Compound  Case  Functional  Remark  Result
reaction NiCp(NO)* → Ni(NO)* + (Cp)* on Si-terminated NiSi2(111) precovered with 7.8 H per nm²  surface cell area 1.15 nm²  harmonic transition-state theory on RPBE//rev-vdW-DF2  the layer rearranges into a higher form than its reference, and a lower one may exist; the path may rise further; only an estimate, as no saddle converged; may be too fast, as any rise to the separated fragments isn't counted; the reactant is unbound in this method, so this means little  log10 of the forward rate constant in s⁻¹ (200 °C) -1.9; log10 of the forward rate constant in s⁻¹ (300 °C) 0.7; log10 of the forward rate constant in s⁻¹ (400 °C) 2.6
theta-aluminum(III) oxide  hafnium–hafnium defect pair (Hf(Al)–Hf(Al)), charge +1, spin 1/2, on the Al site with 6 O at a mean 1.93 Å and the Al site with 6 O at a mean 1.93 Å, about Cs symmetry, nucleus: O with 1 Al at 1.74 Å and 2 Hf at 2.07 Å, 2.07 Å from the atom with the most spin  r2SCAN on HSE06 geometries  -  quadrupole coupling eQVzz/h of ¹⁷O -1.45 MHz; net spin on the atom (in its Voronoi cell) 0.086 electrons
bare TiN(100)  band of the Hf-Cl stretch of Cl bonded to Hf and Ti (2 modes per cell) at the reacting site after the step HfCl4 → HfCl3* + Cl*, 1.2 nm² cell  rev-vdW-DF2  the product may have lower forms  mean length of the stretching bonds 2.377 Å
gaseous SiMe(NEt2)  name: (diethylamido)(methyl)silicon  binary-encounter-Bethe (BEB) theory on G0W0 levels//ωB97X-D3(BJ)  this method missed its lab check  peak total electron-impact ionization cross section 21.3 Å²